Simulation summary

compound & space group & case & method & remark & calculated band gap [eV] \\
\hline
IrF4 & Fdd2 & (010) surface plane, film thickness 14.3 Å & DFT-HSE06 & - & 0.8 \\
Cd2As2O7 & P-1 & - & r2SCAN0 & - & 4.7 \\
PtSrBa & P3m1 & (11-20) surface plane, film thickness 8.8 Å & r2SCAN+D3(BJ) & - & 0.0 \\
Sr3As2 & Immm & - & WC & doubtful: the gap is so narrow that the bands may be crossed or inverted & 0.1 \\